otherwise H-covered Si(001)-2×1, reaction B2H6(g) → BH3* + BH3(g) (dissociative adsorption; one BH3 stays on the Si atom) at the two atoms of one dimer (bare Si and bare Ge), 2.36 nm² cell
functional: HSE06-D3(BJ)//r2SCAN+rVV10
remark: not checked against measurements
energy of adsorption before reaction, with negative values for bound states: -0.42 eV
reaction energy from separated reactants to separated products: 0.73 eV
ΔE_rxn from the separated reactants to the separated products, at the most favourable site found: 0.19 eV

CoSi₂ (cobalt disilicide) in Fm3̄m, fluorite structure, uniaxial compression along [100], other stress components relaxed
functional: r2SCAN
ΔV/V_0 at a compressive strain of 0.8%: -0.2 %
ΔV/V_0 at a compressive strain of 2%: -0.5 %
ΔV/V_0 at a compressive strain of 4%: -1.0 %
ΔV/V_0 at a compressive strain of 6%: -1.6 %
ΔV/V_0 at a compressive strain of 8%: -2.2 %
ΔV/V_0 at a compressive strain of 10%: -2.9 %

amorphous gallium-zinc oxide (1:5 Ga:Zn), Zn atom (bonded to 4 O; 2.44 Å from the defect) at interstitial H (charge +1; as a hydroxyl; nearest metals Zn at 2.4 Å, Zn at 2.5 Å, Zn at 2.5 Å, Zn at 2.6 Å and Zn at 2.6 Å)
functional: r2SCAN
remark: not checked against measurements; a learned potential made the glass; without the cell's charged background, about 0.2 eV higher per unit of positive charge; with the core hole its sign may differ
Zn 1s BE shift (initial state only) vs. mean Zn BE of the defect-free film: 0.12 eV
initial-state Zn 1s core-level binding energy shift relative to the same atom in the defect-free structure: 0.26 eV

CO* → C* + O* on O-precovered Rh(211) (7.5 O/nm²), in-plane cell area 1.07 nm²
functional: harmonic transition-state theory on optB88-vdW//rev-vdW-DF2
remark: the same calculation in rev-vdW-DF2 missed its lab check on clean surfaces' barriers; the layer rearranges into a higher form than its reference, and a lower one may exist; the barrier may be too low, as DFT didn't follow the whole path
log10(k_f/s⁻¹) at 200 °C: -18.7
log10(k_f/s⁻¹) at 300 °C: -13.4
log10(k_f/s⁻¹) at 400 °C: -9.7
log10 of the reverse rate constant in s⁻¹ at 300 °C, per site at unit coverages: 1.2
log₁₀ of the reaction probability per gas-surface collision at 300 °C, without blocking by the layer: -15.8

InGaZnO₄ quenched into the amorphous state at 3 K ps⁻¹, Zn atom (bonded to 3 O; to 4 O without the defect; 1.75 Å from the defect) at an O vacancy (charge 0; the missing O was bonded to 3 In and 1 Zn; nearest metals Zn at 1.7 Å, In at 1.8 Å, In at 2.6 Å, In at 3.1 Å and In at 3.3 Å)
functional: HSE06 on r2SCAN geometries
remark: such values missed their lab check; a learned potential made the glass
C_Q(⁶⁷Zn): -20.4 MHz

α-quartz silica in P3₂21, pair made of a hydrogen interstitial defect and a hydrogen interstitial defect, spin state with total moment 1 μB for defect charge -1 and 0 μB for defect charge -2
functional: HISS
remark: one charge is never the lowest (negative U); the pair isn't bound at some charges; this method missed its lab check
(-1/-2) CTL above the VBM: 6.55 eV
(-1/-2) CTL below the CBM: 2.42 eV

O vacancy with 2 of its neighboring O swapped for 2 N, near the a-HfO₂/a-In₂O₃ interface, 0.6 Å into the a-In₂O₃ from interface 1
functional: HSE06
remark: one site in one model; the defect moves or rebonds away from this site; this method missed its lab check
isotropic 14N hyperfine splitting constant of the atom bearing the most spin density, in the +3 charge state: 25.9 MHz

process MoSCl₂(g) + e⁻ → MoSCl(g) + Cl⁺(g) + 2e⁻
functional: r2SCAN-D4//ωB97X-D3(BJ)
remark: not checked against measurements
thermochemical threshold at 0 K: 17.25 eV

polar orthorhombic (Pca21) ZrO2 with Se on 6.25% of the anion sites, σ = 0, Zr₃₂O₆₀Se₄ supercell
functional: HSE06
remark: not checked against measurements
unit-cell parameter a: 5.342 angstrom
lattice constant b: 5.133 angstrom
c-axis lattice constant: 5.190 angstrom

Ta(CH₃)₃Cl(ads) → Ta(CH₃)₃(ads) + Cl(ads) on Al-terminated Al₃Ta(110)
functional: r2SCAN+rVV10//rev-vdW-DF2
remark: the same calculation in rev-vdW-DF2 missed its lab check
energy barrier for the surface reaction from the adsorbed initial state: 0.56 eV

aqueous [Ni(C2H4N4)(H2O)5]²⁺, octahedral, triplet, ligand bound by 1 ring N, protonated at ring N; ligand, in any protonation state: 3-amino-1,2,4-triazole
functional: ωB97M-V/SMD//B3LYP-D4 with no outer waters
intrinsic atomic orbital partial charge on nickel: 1.39 e
intrinsic atomic orbital charge on the 3-amino-1,2,4-triazole ligand: 0.12 e
mean IAO fragment charge per aquo ligand: 0.10 e
charge of the most positive hydrogen atom in the intrinsic atomic orbital basis: 0.436 e
unpaired spin population on the Ni atom: 1.77

Si₂N₂O/Si(001) interface with a nearby oxygen vacancy, depth 1.8 Å in a-Si₂N₂O from interface 2, site with 2 Si bonds, Fermi level at the Si valence-band maximum, referenced to O₂ molecules
functional: HISS
remark: one site in one model; not checked against measurements
ΔH_f (q = +2): 5.01 eV
ΔH_f (q = 0): 6.00 eV